First-principles data

crystal; symmetry; method; E_form [eV/atom]; measured
Fe₃CsO₄; #122; r2SCAN+U; -1.52; -
WRb₂Br₆; #139; r2SCAN; -1.27; WRb2Br6 (Fm-3m): formation enthalpy = -1106 kJ/mol (single crystal, 298 K)
Pt₂PdNiO₆; #71; r2SCAN+U; -0.77; -
Cr3O8; Pnnm; r2SCAN; -1.79; -